First-principles data

Dy<sub>2</sub>IrAg (331) (Fm-3m, No. 225) | r2SCAN | surface energy: 1.17 J/m2
Ta5W4B2 (Cmmm), (170) surface | r2SCAN | surface energy: 3.47 J/m2
yttria (21-34) (R-3, No. 148) | r2SCAN | surface energy: 1.32 J/m2 [lab value: Y2O3 (cubic, Ia-3): mean surface energy = 1.66 J/m² (surface enthalpy)]
Cu2Be13Te14 (P2221), (010) surface | r²SCAN+rVV10 (remark: may be polar) | surface energy: 1.10 J/m2
Li<sub>2</sub>AgIn<sub>2</sub>AlTe<sub>6</sub> (103) (I-42d, No. 122) | r2SCAN | surface energy: 0.35 J/m2
Mo<sub>2</sub>GeAs (11-23) (P-6m2, No. 187) | r2SCAN | surface energy: 2.03 J/m2
VW<sub>3</sub> (310) (Pm-3n, No. 223) | r2SCAN | surface energy: 3.46 J/m2
Al<sub>3</sub>SiCN<sub>3</sub> (11-20) (P3m1, No. 156) | r2SCAN | surface energy: 2.58 J/m2
CsTiWO4(AsO4) (P3), (0001) surface | r2SCAN | surface energy: 0.27 J/m2
KNi<sub>2</sub>CoO<sub>6</sub> (001) (C2/m, No. 12), no spin | r²SCAN+U | surface energy: 0.43 J/m2
Zn<sub>4</sub>Ga<sub>3</sub>B<sub>3</sub>O<sub>13</sub> (210) (P-43n, No. 218) | r2SCAN | surface energy: 1.29 J/m2
Rh2Sn3S3 (R-3), (10-11) surface | r²SCAN+rVV10 | surface energy: 1.11 J/m2
Nb<sub>2</sub>W<sub>2</sub>AlC<sub>3</sub> (0001) (P6<sub>3</sub>/mmc, No. 194) | r2SCAN | surface energy: 2.38 J/m2
lithium barium hydride (100) (Pm-3m, No. 221) | r2SCAN | surface energy: 0.68 J/m2
NaInSnP<sub>2</sub> (10-14) (R3m, No. 160) | r²SCAN+rVV10 | surface energy: 0.63 J/m2
cesium orthovanadate (001) (Pnma, No. 62) | r2SCAN | surface energy: 0.24 J/m2
beta-stannous tungstate (211) | r2SCAN | surface energy: 0.30 J/m2
Nb<sub>5</sub>TcNi<sub>2</sub>B<sub>6</sub> (310) (Cm, No. 8), no spin | r2SCAN | surface energy: 3.05 J/m2
TmGeO (10-12) (P-3m1, No. 164) | r2SCAN | surface energy: 1.07 J/m2
CdSb<sub>2</sub>Se<sub>2</sub>S<sub>2</sub> (101) (Pnma, No. 62) | r²SCAN+D4 | surface energy: 0.31 J/m2
Mg<sub>2</sub>Ti<sub>3</sub>O<sub>8</sub> (001) (P1, No. 1) | r2SCAN | surface energy: 1.19 J/m2
BiSn2Te3 (Cmcm), (010) surface | r²SCAN+rVV10 | surface energy: 0.27 J/m2
wurtzite indium(III) phosphide (10-13) (P6<sub>3</sub>mc, No. 186) | r²SCAN+rVV10 | surface energy: 0.93 J/m2 [lab value: InP (F-43m): surface energy = 0.86 J/m² ((110) face, fracture surface energy)]
alpha-GeSe (Pnma), (001) surface | r²SCAN+rVV10 | surface energy: 0.35 J/m2
MgAl<sub>4</sub>Te<sub>7</sub> (102) (C2, No. 5) | r2SCAN | surface energy: 0.40 J/m2
Mg<sub>31</sub>ZnO<sub>32</sub> (001) (P4/mmm, No. 123) | r2SCAN | surface energy: 1.09 J/m2
TiVC<sub>2</sub> (102) (Pmmn, No. 59) | r2SCAN | surface energy: 1.48 J/m2
MgNi3O7 (P63), (0001) surface, no spin | r2SCAN (remark: may be polar) | surface energy: 0.35 J/m2
trifluorosulfonium tetrafluoroborate (310) (I-42m, No. 121) | r2SCAN | surface energy: 0.03 J/m2
Ba4Pb3Ti4Nb4O24 (P-43m), (210) surface | r2SCAN | surface energy: 1.16 J/m2
Fe<sub>4</sub>CoAlSi<sub>4</sub> (11-20) (R3m, No. 160) | PBEsol | surface energy: 2.07 J/m2
SrZrTeO<sub>6</sub> (11-22) (P312, No. 149) | r2SCAN | surface energy: 0.98 J/m2